Computed values

We ran optB88-vdW//rev-vdW-DF2 on the elementary step Si$_{3}$H$_{8}$* → SiH$_{3}$SiHSiH$_{3}$* + H* on the F-precovered (10.1 per nm²) Si-terminated RhSi(011) surface of MnP type, axes b < a < c (A = 1.58 nm²) (remark: the same calculation in rev-vdW-DF2 missed its lab check on clean surfaces' barriers; the surface itself rearranges; the layer rearranges into a lower form than its reference; the layer has a lower arrangement that the search missed; counts from the reactant's rearranged layer; the top may be too high, as its layer is in a higher form than the reactant's; may include a further rebuilding of the surface; DFT didn't follow the whole path) and found that its intrinsic activation energy of the surface step, from the adsorbed reactant is 0.37 eV.